{"compound": "tetragonal Mn2Ni9As", "space_group": "#123", "method": "DFT (r2SCAN)", "As NQCC (absolute value) [MHz]": 14.7, "position of the highest-frequency peak in the arsenic NQR spectrum [MHz]": 7.33}
{"compound": "BiCoTeO6", "space_group": "P-31c", "method": "r2SCAN+U", "O NQCC (absolute value) [MHz]": 6.84, "position of the highest-frequency peak in the oxygen NQR spectrum [MHz]": 1.92}